Computed values

Task: estimate the RPBE result for an adsorbed Ru monomer at a type-B step (triangular microfacet) on Hf(0001) (remark: the same calculation in r2SCAN+rVV10 missed its lab check on metal adatoms; the adatom is metastable, as it's lower once it enters or rearranges the surface).
Answer: adsorption energy of the adatom attached to the step from the lower terrace, free-atom reference (negative = bound) -6.894 eV

Q: What does PBEsol give for a single Ru adatom at a close-packed step of Pt(100) (remark: the same calculation in r2SCAN+rVV10 missed its lab check on metal adatoms)?
A: The adsorption energy of the adatom attached to the step from the lower terrace, free-atom reference (negative = bound) is -6.501 eV.